Computed values

We ran PET-OMat-S (machine-learned potential) on intermetallic CaCd2GaAl in C2 and found that its volume is 23 Å³ per atom. When ordered CdBr0.75Cl1.25 in Pm is calculated with DFT (LDA) (remark: doubtful), the hole mass (harmonic mean over directions) is 1.147 m_e. We ran DFT-PBEsol on wolframite-type zinc tungsten oxide (-2.4% uniaxial strain along [001]) and found that its lowest optical phonon at the zone centre (negative if imaginary) is 86.68 cm⁻¹, its mean electronic relative permittivity is 5.384 and its long-wavelength refractive index (mean over directions) is 2.320. When unstrained ZnWO4 (P2/c) is measured, the refractive index is 2.19 (single crystal, at 633 nm). When intermetallic VAu3 in I4/mmm is calculated with DFT-PBEsol (remark: not the ground state), the bulk modulus is 167 GPa.